Calculated properties

We ran HSE06 on B-site Be complexed with B-site Be in c-BN (charge -1, spin 1/2, about C2v symmetry, nucleus: Be with 4 N at 1.63 to 1.69 Å, part of the defect, 1.69 Å from the atom with the most spin, mean of 2 alike) and found that its principal ⁹Be hyperfine value (smallest in size) is 0.05 MHz, its principal ⁹Be hyperfine value (middle in size) is 4.42 MHz and its principal ⁹Be hyperfine value (largest in size) is 5.46 MHz.